## PbTh₂N₂ [I4/mmm]
DFT-r2SCAN results
formation energy: -1.56 eV per atom

## La6Sn2BiTe3 [C2/m]
r²SCAN+rVV10 results
electrons per atom (filled shells, La 5d): 2.0
band centre from the Fermi level (filled shells, La 5d): -2.39 eV
electrons per atom (filled shells, La 4f): 0.1
band centre from the Fermi level (filled shells, La 4f): -1.75 eV
electrons per atom (filled shells, Sn 5s): 1.4
band centre from the Fermi level (filled shells, Sn 5s): -6.73 eV

## Mn₂AuN [P2₁/m]
DFT-r2SCAN results
largest spin moment within a sphere: 3.54 μB

## Sc₃Pt₃CuGe₂ [P6̄2m]
DFT-r2SCAN results
plasma frequency: 3.82 eV
rms Fermi velocity: 4.69 ×10⁵ m/s
resistivity times mean free path: 16.6 ×10⁻¹⁶ Ω m²
lowest plasma frequency: 2.57 eV
highest plasma frequency: 5.54 eV
resistivity times mean free path along best axis: 8.24 ×10⁻¹⁶ Ω m²

## Ba₂MnS₄ [Pnma]
r²SCAN+rVV10 results
electrons per atom (filled shells, Ba 5p): 6.0
band centre from the Fermi level (filled shells, Ba 5p): -12.83 eV
electrons per atom (filled shells, Mn 3d): 5.4
band centre from the Fermi level (filled shells, Mn 3d): -3.37 eV
electrons per atom (filled shells, S 3p): 5.0
band centre from the Fermi level (filled shells, S 3p): -2.74 eV

## NaPbBrF2 [P4mm]
r²SCAN shifted to the HSE06 gap results
refractive index at 589 nm (across c): 1.87
refractive index at 589 nm (along c): 1.75

## SrPtIn₄ [Pmma]
DFT-r2SCAN results
electrons per atom (filled shells, Pt 5d): 9.0
band centre from the Fermi level (filled shells, Pt 5d): -3.91 eV
electrons per atom (filled shells, In 5s): 1.2
band centre from the Fermi level (filled shells, In 5s): -5.82 eV
electrons per atom (filled shells, In 5p): 2.2
band centre from the Fermi level (filled shells, In 5p): -3.44 eV

## Ti₃Zn [Pm3̄n]
DFT-r2SCAN results
nearest neighbours (Ti–Ti): 2.52 Å
nearest neighbours (Ti–Zn): 2.82 Å

## Cm₄Zr₃TiO₁₄ [R3̄m]
DFT-r2SCAN results
energy above hull: 11 meV/atom
cohesive energy: 7.10 eV/atom
density: 8.60 g/cm³
net moment: 0.00 μB per formula unit
formation energy with spin-orbit coupling: -3.598 eV/atom

## ReTc [P6̄m2]
DFT-r2SCAN results
mean Bader basin volume (Re): 15.0 Å³
mean Bader basin volume (Tc): 13.9 Å³

## Tl₂In₂TeSe₃ [Fmm2]
r²SCAN+rVV10 shifted to the HSE06 gap results
refractive index at long wavelengths: 3.04
electronic permittivity: 9.23
refractive index at 589 nm: 3.67
birefringence at long wavelengths: 0.122
birefringence at 589 nm: 0.122
onset of direct absorption at 1 per μm: 2.02 eV

## Li₃PuS₄ [P2/c]
DFT-r2SCAN results
hole mass (along b): 0.99 m_e
hole mass (at 4° from [101]): 1.1 m_e
hole mass (at 3° from [10−1]): 15 m_e